First-principles data

DFT (r2SCAN) predicts that H-decorated O vacancy near the interface of amorphous HfO2 on amorphous SiO2 (within non-crystalline HfO2, 2.0 Å from interface no. 1) (remark: one site in one model; a metastable level in HSE06; the glass itself may hold the carrier; includes a wider rearrangement of the stack; the same calculation in HSE06 missed its lab check) has an E(0/-1) − EV, with EV of amorphous HfO2 of 3.56 eV, an E(-1/-2) − EV, with EV of amorphous HfO2 of 4.18 eV and an E(-2/-3) − EV, with EV of amorphous HfO2 of 4.10 eV.